GGA-PBEsol predicts that monoclinic Ag2Si2Zn (C2/m) (remark: without LO-TO splitting) has a highest zone-center phonon frequency of 437 cm⁻¹.